Computed values

## KB15N18 in Pm, monoclinic
at 0 K, r2SCAN+rVV10 results
largest component of the clamped Pockels tensor: 4.44 pm/V
largest product of refractive index cubed and clamped Pockels coefficient: 34.8 pm/V
n³r^S/ε in the optimum orientation (ε ∥ applied field): 6.23 pm/V

## rhombohedral KNbO3 in R3m
at 0 K, r2SCAN results
largest component of the clamped Pockels tensor: 40.33 pm/V
clamped n³r along the optimal direction: 425.5 pm/V
largest clamped electro-optic figure of merit n³r/ε with ε along the field: 14.57 pm/V

## NbCsB2O6 in Pmn2_1, orthorhombic
at 0 K, r2SCAN results
largest component of the clamped Pockels tensor: 2.24 pm/V
clamped n³r along the optimal direction: 13.8 pm/V
largest clamped electro-optic figure of merit n³r/ε with ε along the field: 1.30 pm/V

## Na2SbAsSe4 in P1, triclinic
at 0 K, r2SCAN+rVV10 results
largest component of the clamped Pockels tensor: 30.36 pm/V
largest product of refractive index cubed and clamped Pockels coefficient: 876.3 pm/V
n³r^S/ε in the optimum orientation (ε ∥ applied field): 56.55 pm/V

## ordered Sc0.125Al0.875N in P3m1, trigonal
at 0 K, r2SCAN results
largest component of the clamped Pockels tensor: 1.18 pm/V
largest clamped electro-optic figure of merit n³r/ε with ε along the field: 1.21 pm/V
clamped n³r along the optimal direction: 11.7 pm/V

## Ta4K3RbO12 in P4/mmm, tetragonal
at 0 K, r2SCAN results
largest component of the clamped Pockels tensor: 114.22 pm/V
largest clamped electro-optic figure of merit n³r/ε with ε along the field: 7.32 pm/V
clamped n³r along the optimal direction: 1228.6 pm/V

## PrNa2AsSeS3 in P2_1, monoclinic
at 0 K, r2SCAN+rVV10 results
largest component of the clamped Pockels tensor: 10.25 pm/V
largest product of refractive index cubed and clamped Pockels coefficient: 159.9 pm/V
n³r^S/ε in the optimum orientation (ε ∥ applied field): 10.80 pm/V

## InGaTeSe4 in Cc
at 0 K, r2SCAN results
largest component of the clamped Pockels tensor: 21.08 pm/V
largest product of refractive index cubed and clamped Pockels coefficient: 623.3 pm/V
largest clamped electro-optic figure of merit n³r/ε with ε along the field: 35.37 pm/V

## arsenic trisulfide in C2, monoclinic
at 0 K, r2SCAN+rVV10 results
largest component of the clamped Pockels tensor: 7.66 pm/V
largest product of refractive index cubed and clamped Pockels coefficient: 134.2 pm/V
n³r^S/ε in the optimum orientation (ε ∥ applied field): 13.74 pm/V

## Na8Al4Ta3NbO20 in P21/m
at 0 K, the Pockels tensor results
largest component of the clamped Pockels tensor: 0.00 pm/V
largest clamped electro-optic figure of merit n³r/ε with ε along the field: 0.00 pm/V
clamped n³r along the optimal direction: 0.0 pm/V

## KSbSeS in Cc, monoclinic
at 0 K, r2SCAN+rVV10 results
largest component of the clamped Pockels tensor: 25.24 pm/V
largest product of refractive index cubed and clamped Pockels coefficient: 486.6 pm/V
n³r^S/ε in the optimum orientation (ε ∥ applied field): 41.25 pm/V

## Ag2LiSbSeS3 in Pmn2_1, orthorhombic
at 0 K, r2SCAN results
largest component of the clamped Pockels tensor: 7.81 pm/V
largest product of refractive index cubed and clamped Pockels coefficient: 144.1 pm/V
n³r^S/ε in the optimum orientation (ε ∥ applied field): 15.26 pm/V

## NaTh2Si6N11 in P4bm
at 0 K, r2SCAN results
largest component of the clamped Pockels tensor: 4.00 pm/V
largest product of refractive index cubed and clamped Pockels coefficient: 44.0 pm/V
n³r^S/ε in the optimum orientation (ε ∥ applied field): 3.07 pm/V

## Mo2V2LiNaO12 in P1, triclinic
at 0 K, r2SCAN+rVV10 results
largest component of the clamped Pockels tensor: 94.23 pm/V
largest product of refractive index cubed and clamped Pockels coefficient: 1226.0 pm/V
n³r^S/ε in the optimum orientation (ε ∥ applied field): 24.22 pm/V

## clinobarylite (Be2BaSi2O7)
at 0 K, r2SCAN results
largest component of the clamped Pockels tensor: 0.87 pm/V
clamped n³r along the optimal direction: 4.3 pm/V
largest clamped electro-optic figure of merit n³r/ε with ε along the field: 0.49 pm/V

## Al2BiLaO6 in R3, rhombohedral
at 0 K, r2SCAN results
largest component of the clamped Pockels tensor: 13.17 pm/V
clamped n³r along the optimal direction: 148.2 pm/V
largest clamped electro-optic figure of merit n³r/ε with ε along the field: 3.36 pm/V